r2SCAN meta-GGA predicts that tetragonal LuSi2NbO8 (I-4) has an E_f of -3.1 eV atom⁻¹.
N12 gives tetragonal Hf2Ga (I4/mmm) an E_f of -0.4 eV atom⁻¹.
DFT (PBEsol) gives Ba2SrNiO4 (C2/c) an E_f of -2.2 eV atom⁻¹.
HSE06 hybrid DFT predicts that orthorhombic W2CuRuIr2Rh2 (C222) has an E_f of -0.2 eV atom⁻¹.
rev-vdW-DF2 predicts that tetragonal LaTi2Zn (P4mm) (remark: doubtful: it includes the strain energy of another functional's geometry) has an E_f of 0.1 eV atom⁻¹.
HSE06 hybrid DFT predicts that tetragonal Sc2ZrIn (P4/mmm) has an E_f of -0.3 eV atom⁻¹.
DFT (PBEsol) gives orthorhombic Hf6Mo3Tl2In (Cmmm) an E_f of -0.2 eV atom⁻¹.
r2SCAN meta-GGA gives tetragonal Cd2HgZnS4 (P-4m2) an E_f of -0.7 eV atom⁻¹.
DFT (PBEsol) predicts that tetragonal ordered InAs0.5Sb0.5 (I-42d) has an E_f of -0.1 eV atom⁻¹.
DFT-LDA gives trigonal CdZn5O6 (P31m) (remark: doubtful: it includes the strain energy of another functional's geometry) an E_f of -1.6 eV atom⁻¹.
SevenNet-l3i5 (machine-learned potential) predicts that trigonal Mg2GeO4 (P-3m1) has an E_f of -2.3 eV atom⁻¹.
r2SCAN+SOC predicts that monoclinic Ba2N2Br (C2/c) (remark: doubtful: it includes the strain energy of another functional's geometry) has an E_f of -1.4 eV atom⁻¹.
DFT-LDA gives orthorhombic PtCuAl (Imm2) an E_f of -0.6 eV atom⁻¹.
DFT (PBEsol) gives triclinic Ba2SbAs3Bi2 (P1) an E_f of -0.5 eV atom⁻¹.
rMS-RPBEl gives BaInAlGe2 (P3m1) an E_f of -0.3 eV atom⁻¹.
DFT-LDA predicts that cubic HfRhCo4 (F-43m) (remark: doubtful: it includes the strain energy of another functional's geometry) has an E_f of -0.3 eV atom⁻¹.
HSE06 hybrid DFT gives orthorhombic WMo2VC4 (Pmm2) (remark: doubtful: it includes the strain energy of another functional's geometry) an E_f of -0.2 eV atom⁻¹.
r2SCAN meta-GGA predicts that Mg2VO4 (C2/m) has an E_f of -2.7 eV atom⁻¹.
r2SCAN meta-GGA gives tetragonal ScHfPtZn (P4mm) an E_f of -0.8 eV atom⁻¹.
r2SCAN+D3(BJ) predicts that triclinic CdB2ZrS3O3 (P1) (remark: doubtful: it includes the strain energy of another functional's geometry) has an E_f of -1.8 eV atom⁻¹.
DFT-LDA gives cubic Ba6HfO8 (Fm-3m) an E_f of -3.2 eV atom⁻¹.
rev-vdW-DF2 predicts that zinc-blende BeSe (F-43m) has an E_f of -0.8 eV atom⁻¹.
r2SCAN meta-GGA gives rhombohedral NaLi2Ag3C6 (R32) an E_f of 0.3 eV atom⁻¹.
r2SCAN meta-GGA gives rhombohedral SrCa3Pb6Ga2 (R3m) an E_f of -0.4 eV atom⁻¹.